With RPBE at r2SCAN's lattice, we obtain for interstitial C next to interstitial O in 4H-SiC [P63mc] (4H polytype, charge -1, Cs symmetry) a bond length r(C–C) in the defect center of 1.411 Å and a d(O–C) at the defect of 1.427 Å.

With RPBE at r2SCAN's lattice, we obtain for C on O's site next to C on O's site in HfO2 [Pca21] (charge -2, at a 3-fold site of O and a 4-fold site of O, C1 symmetry) a bond length r(C–C) in the defect center of 1.533 Å.